[LAK + defect scattering theory] NiSi2 (Fm-3m), Cl_{i} defect (remark: not checked against measurements; the real crystal may never be dilute in its defects; a host atom left its site as it relaxed; may depend on the cell's size): residual resistivity in the dilute limit = 31.0 μΩ cm per at.%
[r2SCAN+rVV10] a 6-atom W cluster on Pt(111) (remark: this method missed its lab check; reactions weren't searched for, so a lower one may exist): energy of a form that breaks surface bonds, relative to the lowest intact form = -3.44 eV
[rev-vdW-DF2] germanium (100)-(2×1) surface with one OH group and one hydrogen atom per dimer and the groups lined up on one side of the row, band of the Ge-O stretch of O bonded to Ge and Hf (mixed with the Hf-O stretch of O bonded to Ge and Hf; one mode per cell) at the reacting site after the step O-H* + Hf(NEtMe)4 → O-Hf(NEtMe)3* + HNEtMe, slab model with a cell area of 1.3 nm² (remark: the product may have lower forms): mean length of the stretching bonds = 1.784 Å
[r2SCAN+rVV10] bare NiSi(010), in the setting Pnma, whose b is the shortest axis, C atom (in C2H5; bonded to 3 H and C; one of 2 alike) of reacted GaEt3 (split into C2H5Ga (on Ni) and 2 × C2H5 (on Si)), coverage 0.89 per nm² (remark: the thin slab distorts; the surface is metastable, as it has a lower form; other products may be lower): bond length C-H = 1.09 Å, bond length C-C = 1.53 Å, height above the adsorbate-free surface's top heavy atom = 2.5 Å